Calculated properties

According to G0W0@ωB97X-D3(BJ)//ωB97X-D3(BJ), gaseous Ga(allyl)3 (name: tris(allyl)gallium) (remark: not checked against measurements) has a binding energy of occupied level 14 (counted from the highest, with levels of like energy grouped) of 24.7 eV, a binding energy of occupied level 15 (counted from the highest, with levels of like energy grouped) of 25.1 eV, a binding energy of occupied level 16 (counted from the highest, with levels of like energy grouped) of 25.2 eV, a binding energy of occupied level 17 (counted from the highest, with levels of like energy grouped) of 25.2 eV, a binding energy of occupied level 18 (counted from the highest, with levels of like energy grouped) of 25.3 eV and a binding energy of occupied level 19 (counted from the highest, with levels of like energy grouped) of 25.3 eV.
According to G0W0@ωB97X-D3(BJ)//ωB97X-D3(BJ), gaseous GaClI2 (name: chlorodiiodogallium) (remark: not checked against measurements) has a binding energy of occupied level 14 (counted from the highest, with levels of like energy grouped) of 28.0 eV.